Calculated properties

Calculations on a surface Mo atom (bonded to 10 Mo, and to Cl of the adsorbate; 0.1 Å above the adsorbate-free surface's top heavy atom) beside intact adsorbed HCl on clean Mo(110) surface (at a coverage of 0.89/nm²) with PBEsol ΔSCF on r2SCAN+rVV10 geometries (remark: at best metastable, as a reacted form is lower) yield a Mo 3d5/2 core-level binding energy (CLBE, Fermi-level reference, aligned to one measured peak) of 227.76 eV and a XPS chemical shift of Mo 3d5/2 from the substrate component of -0.14 eV.